DFT results

At the DD-RSH-CAM level, Rh on As's site in As2Se3 (C2/m) (on the 4i site with 6 Se neighbours at a mean 2.68 Å) (remark: this charge state isn't settled) shows a d_min(Rh–Se), q = 0 of 2.47 Å, an off-centre displacement of the Rh atom at charge 0 of 0.18 Å, a d_min(Rh–Se), q = -2 of 2.48 Å and an off-centre displacement of the Rh atom at charge -2 of 0.23 Å.
According to r2SCAN+rVV10, a Rh atom occupying a Zn lattice site (RhZn) in ordered Mg₀.₅Zn₀.₅Se (P4̄m2, No. 115) (atomically ordered alloy) has a d_min(Rh–Se), q = +2 of 2.39 Å, an off-centre displacement of the Rh atom at charge +2 of 0.13 Å, a d_min(Rh–Se), q = +1 of 2.45 Å, an off-centre displacement of the Rh atom at charge +1 of 0.02 Å, a d_min(Rh–Se), q = 0 of 2.52 Å and an off-centre displacement of the Rh atom at charge 0 of 0.01 Å.
At the HSE06 level, a Rh atom occupying a Ge lattice site (RhGe) in cristobalite-like germanium diselenide (I4̄2d, No. 122) shows a d_min(Rh–Se), q = +1 of 2.30 Å, an off-centre displacement of the Rh atom at charge +1 of 0.02 Å, a d_min(Rh–Se), q = 0 of 2.33 Å, an off-centre displacement of the Rh atom at charge 0 of 0.26 Å, a d_min(Rh–Se), q = -1 of 2.34 Å and an off-centre displacement of the Rh atom at charge -1 of 0.46 Å.
At the DD-RSH-CAM level, a Rh atom occupying a Cd lattice site (RhCd) in cadmoselite (cadmium selenide) shows a d_min(Rh–Se), q = +1 of 2.44 Å, an off-centre displacement of the Rh atom at charge +1 of 0.02 Å, a d_min(Rh–Se), q = 0 of 2.54 Å and an off-centre displacement of the Rh atom at charge 0 of 0.02 Å.